When Co₂Zn₂Ge (cobalt zinc germanide) (space group P3̄m1) is calculated with GGA-PBEsol, the mean atomic volume is 13.1 A^3/atom. We ran HSE on intermetallic BaSrPd₄Sn₄ (space group P1̄) and found that its mean atomic volume is 24.6 A^3/atom. When LaTiBN (space group P4/nmm) is calculated with optPBE-vdW, the ΔEf is -0.88 eV per atom. When Si₅C (space group P6̄m2) (-2% strain applied along the [11̄00] axis) is calculated with MEAM (force field), the mean atomic volume is 16.4 A^3/atom. When A15 vanadium-gallium ((001) biaxial strain, ε = +3%) is calculated with GGA-PBEsol (remark: without LO-TO splitting), the highest-frequency Γ mode without LO–TO splitting is 271 cm-1. We ran GGA-PBEsol on Co₂SnGe₂ (cobalt tin germanide) (space group P3̄m1) (at the lattice parameters of Co₂GaGe₂) and found that its c-axis resistivity scaling figure of merit (ρ0λ) is 18.24 10⁻¹⁶ Ω m². We ran GGA-PBEsol on PbGaAlO₄ (lead gallium aluminum oxide) (space group P4/nbm) and found that its Debye temperature from elastic constants is 299.0 K. When Ru₃ZnSiGe (space group I4/mmm) is calculated with HSE, the D(E) averaged from about 0.4 eV below to about 0.4 eV above EF is 0.385 states/eV per atom.